compound	symmetry	measured	method	result
tetragonal PrAuSb₂	P4/nmm	-	r²SCAN+rVV10	cell volume per atom 25 Å³ per atom
Sr2Zn2As3	C2/m	-	DFT-r2SCAN	Bader partial charge averaged over Sr sites 1.43 e; Bader partial charge averaged over Zn sites 0.48 e; Bader partial charge averaged over As sites -1.27 e
hexagonal zirconium ruthenium phosphide	-	-	DFT-r2SCAN	product of resistivity and electron mean free path along the least favourable axis 33.3 ×10⁻¹⁶ Ω m²
hexagonal CaCdPb	P6̄2m	-	DFT-r2SCAN	Im ε_inter at ħω = 3 eV 17; Im ε_inter at ħω = 5 eV 4.4
orthorhombic TiPd₂Pt	Cmcm	-	DFT-r2SCAN	average atomic basin volume of titanium from Bader analysis 9.3 Å³; average atomic basin volume of palladium from Bader analysis 15.8 Å³; average atomic basin volume of platinum from Bader analysis 18.7 Å³
rhombohedral MgHfO₃ (magnesium hafnate)	R3̄	-	DFT-r2SCAN	electron DOS mass mde 12 m_e; effective conduction band density of states (300 K) 1e+21 cm⁻³; energy of the next conduction band above the lowest one 0.25 eV; effective mass (holes) 4.4 m_e; hole density-of-states effective mass 19 m_e; NV (300 K) 2.1e+21 cm⁻³
monoclinic TlGa₂PaCl₈	P2/m	-	DFT-HSE06	calculated band-gap energy 2.1 eV
rhombohedral Ta₂Cr₃Al	R3̄m	-	DFT-r2SCAN	Bader partial charge averaged over Ta sites 0.52 e; Bader partial charge averaged over Cr sites -0.75 e; Bader partial charge averaged over Al sites 1.23 e
YZr4S8	R-3m	-	DFT-r2SCAN	Bader partial charge averaged over Y sites 1.97 e; Bader partial charge averaged over Zr sites 2.02 e; Bader partial charge averaged over S sites -1.26 e
orthorhombic La₂PdGe₃	Pmm2	-	DFT-r2SCAN	Im ε_inter at ħω = 3 eV 14; Im ε_inter at ħω = 5 eV 9.1
hexagonal Zr₆PdSn₂	P6̄2m	-	DFT-r2SCAN	R(450 nm) 45 %; R(550 nm) 51 %; R(633 nm) 54 %; R(650 nm) 54 %
tetragonal CaCePa₂O₈	I4̄m2	-	DFT-r2SCAN	Eg (r2SCAN, no SOC) 2.18 eV
rhombohedral Mg₆Ga₁₂Sn	R3̄	-	DFT-r2SCAN	real part of the dielectric function at 633 nm -30; ε2 at 633 nm 31
tetragonal NaLi₂CuBr₄	I4̄2m	-	r²SCAN+rVV10	hull distance 66 meV per atom; cohesive energy Ec 3.14 eV/atom; crystal density 3.37 g cm⁻³
monoclinic C₄H₁₂I₃O₂S₂Tl	C2/c	-	r²SCAN+rVV10	Bader partial charge averaged over Tl sites 1.02 e; Bader partial charge averaged over H sites 0.09 e; Bader partial charge averaged over C sites -0.21 e; Bader partial charge averaged over O sites -1.31 e; Bader partial charge averaged over S sites 1.22 e; Bader partial charge averaged over I sites -0.36 e
tetragonal Sc₂MgAu₂	P4/mbm	-	DFT-r2SCAN	average atomic basin volume of scandium from Bader analysis 11.6 Å³; average atomic basin volume of magnesium from Bader analysis 10.0 Å³; average atomic basin volume of gold from Bader analysis 34.3 Å³
hexagonal MoMnGaC	P6₃mc	-	DFT-r2SCAN	Bader partial charge averaged over Mo sites 0.82 e; Bader partial charge averaged over Mn sites 0.83 e; Bader partial charge averaged over Ga sites -0.24 e; Bader partial charge averaged over C sites -1.42 e
NiCo2Te6	P-31m	-	r²SCAN+rVV10	cell volume per atom 23 Å³ per atom
SrFe2Ge2	C2/m	-	DFT-r2SCAN	relative change in magnetic moment per unit volumetric strain, (dM/M)/(dV/V) 0.62; bulk modulus B 67.2 GPa
triclinic K₂Mn(SeO₄)₂·2H₂O	P1̄	K2Mn(SeO4)2(H2O)2 (phase not stated): density = 3.07 g/cm³	r²SCAN+U	G-modulus 16.2 GPa; Young's modulus 41.7 GPa; ν 0.28; crystal density 3.10 g cm⁻³; bulk modulus B 28.3 GPa; AU 1.4
Li2UNp2S6	C2/m	-	DFT-r2SCAN	NN U–S separation 2.68 Å; NN Li–S separation 2.74 Å; NN Np–S separation 2.76 Å
monoclinic Ag₂ThBr₈	C2/m	-	r²SCAN+rVV10	me* 3.00 m_e
cubic MnPtZn₂	Fm3̄m	-	DFT-r2SCAN	saturation magnetization 0.81 T; spin polarisation P(EF) 2 %
CrB-type strontium monosilicide	-	-	DFT-r2SCAN	elastic stiffness constant C44 27.8 GPa; elastic stiffness constant C55 49.4 GPa; elastic stiffness constant C66 31.4 GPa
tetragonal Sc₃Zn₂	P4/mmm	-	DFT-r2SCAN	bare Drude plasma energy 3.43 eV; lowest unscreened intraband plasma energy over electric-field directions 2.33 eV; energy of the lowest plasmon mode 13.28 eV; solar-weighted absorptance of an optically thick sample 48 %; visible light transmittance of a 10 nm film 31 %; spectral width of the hyperbolic regime 0.00 eV
orthorhombic Sc₅Ir₂Au₂	Cmce	-	DFT-r2SCAN	density of states at the Fermi level with spin-orbit coupling 0.66 per eV per atom
Sr2Al3Ge4	Cmce	-	DFT-r2SCAN	number of electrons in occupied 3p states per Al atom 2.0; occupied Al 3p band centre relative to EF -4.16 eV; number of electrons in occupied 4s states per Ge atom 1.5; occupied Ge 4s band centre relative to EF -8.07 eV; number of electrons in occupied 4p states per Ge atom 3.1; occupied Ge 4p band centre relative to EF -2.53 eV
BaCu2Si2	Cmcm	-	DFT-r2SCAN	Im ε_inter at ħω = 3 eV 10; Im ε_inter at ħω = 5 eV 6.0
trigonal ordered CsYTe₁.₅Se₀.₅	P3m1	-	r²SCAN+rVV10 shifted to the HSE06 gap	RI (long-wavelength limit) 2.43; electronic dielectric constant 5.90; refractive index at 589 nm 2.68; long-wavelength refractive-index anisotropy 0.086; optical anisotropy Δn (589 nm) 0.169; energy at which direct absorption first reaches 1 per micrometre 2.79 eV
Ac2MgNpS6	P21/c	-	r²SCAN+rVV10	number of electrons in occupied 3p states per S atom 4.7; occupied S 3p band centre relative to the VBM -2.10 eV
tetragonal Pt₃Ge	I4/mcm	-	DFT-r2SCAN	product of resistivity and electron mean free path along the least favourable axis 60.9 ×10⁻¹⁶ Ω m²
rhombohedral Sc₂CrZrS₆	R3	-	DFT-r2SCAN	absolute value of eQV_zz/h at the zirconium nucleus 2.63 MHz; highest nuclear quadrupole resonance frequency of zirconium 0.789 MHz